Simulation summary

CuInO(PO₄) [#62]
functional: r2SCAN meta-GGA
one-dimensional r.m.s. amplitude of vibration of copper atoms at 298 K: 0.080 Å
one-dimensional r.m.s. amplitude of vibration of indium atoms at 298 K: 0.069 Å
one-dimensional r.m.s. amplitude of vibration of phosphorus atoms at 298 K: 0.068 Å
one-dimensional r.m.s. amplitude of vibration of oxygen atoms at 298 K: 0.097 Å

Ag₂CdSnSe₃S [#8], electrons in the conduction band
functional: r²SCAN+SOC
remark: The undoped crystal's own electrons and holes change the coefficient by 10 μV/K or more up to 10¹⁸ per cm³ at 600 K and up to 10¹⁹ at 900 K, and the second set's often at heavier doping and lower temperature too. Those values hang on the gap, and on giving electrons and holes the same relaxation time. r2SCAN usually makes a gap too narrow. HSE06 gives these bands a gap of 0.81 eV
Seebeck coefficient at 300 K and a carrier concentration of 1e+18 cm⁻³: -170 μV K⁻¹
Seebeck coefficient at 300 K and a carrier concentration of 1e+19 cm⁻³: -60 μV K⁻¹